Within PBEsol, Mg2GeSe4(101) (I-42m) (10.5 Å film) is found to have an IP of 6.14 eV. Within PBEsol, NaAlSe2(110) (I-42d) (4.7 Å film) is found to have an IP of 5.56 eV. BaGaAlTe4(100) (P4/nbm) (12.6 Å film) was studied in HSE12, where its IP equals 6.09 eV. Within HSE06, a nanosheet of ordered GeS0.375Se0.375Te0.25 (Cm) (2 layers) (remark: doubtful) is found to have an IP of 4.68 eV. The (010) surface of Ba2GeBi2 (C2/m) (6.9 Å film) was studied in r2SCAN, where its IP equals 3.14 eV. The (11-20) surface of ULa2O6 (P-3m1) (7.8 Å film) was studied in HISS+SOC, where its IP equals 5.89 eV. GeSi2(001) (Pmna) (5.5 Å film, hydrogen-capped) was studied in PBEsol, where its IP equals 5.02 eV. Al5NP3As(100) (Imm2) (7.5 Å film) was studied in LDA, where its IP equals 5.26 eV.